Crystal	Space group	System	Functional	Remark	Result
trigonal actinium sesquioxide (Ac2O3)	P-3m1	at p = 12 GPa	PET-OMat-S+D3(BJ) (machine-learned potential)	without LO-TO splitting	highest-frequency Γ mode without LO–TO splitting 462 cm^-1
HfNbSi2C4	P3m1	-	WC	-	atomic volume 12.7 A^3/atom